Computed values

## Bi2 Cd1 Mg1 Na1 Rb1 [Pmm2, #25]
DFT-HSE06 results
remark: doubtful: it includes the strain energy of another functional's geometry
mixing enthalpy with respect to P4mm RbNaMg2Bi2 and P4mm RbNaCd2Bi2: -5.573 meV/atom